{"formula": "InGa4P3NSb", "sg": "Cm", "xc": "r2SCAN meta-GGA", "alloy formation enthalpy from the Cm parent compounds InGa4P4Sb and InGa4N4Sb [meV atom⁻¹]": 25.19}
{"formula": "InGa4P2N2Sb", "sg": "Cm, no. 8", "xc": "DFT (PBEsol)", "alloy formation enthalpy from the Cm parent compounds InGa4P4Sb and InGa4N4Sb [meV atom⁻¹]": 42.39}